Simulation summary

According to HSE06 ΔSCF on r2SCAN+rVV10 geometries, an O atom (in a molecule with no bond to the surface; bonded to C; one of 6 alike) of intact adsorbed dicobalt hexacarbonyl tert-butylacetylene on non-crystalline SiO2 carrying 4.1 Si-CH3 terminations per nm² of surface (adsorption density 0.69 nm⁻²) (remark: its lab check passed, but had no case like this; one small patch, and a learned potential made the glass) has an O 1s core-level binding energy (CLBE, from the surface's pre-adsorption vacuum level, aligned to one measured peak) of 538.57 eV and an O 1s core-level shift with respect to the substrate line of 1.29 eV.
According to r2SCAN ΔSCF on r2SCAN+rVV10 geometries, a surface O atom (bonded to 2 Hf, and to Cl of the adsorbate; 0.1 Å above the adsorbate-free surface's top heavy atom) beside reacted Cl2 (split into Cl (on O) and Cl (on Hf)) on bare monoclinic HfO2(-111) (coverage 0.76 per nm²) (remark: its lab check passed, but had no case like this; other products may be lower; less sure, as electrons probably drifted into a level that the hole pulls down) has an O 1s core-level binding energy (CLBE, from the surface's pre-adsorption vacuum level, aligned to one measured peak) of 537.62 eV, an O 1s core-level shift with respect to the substrate line of 2.14 eV and an O 1s final-state shift vs. the substrate line of 0.51 eV.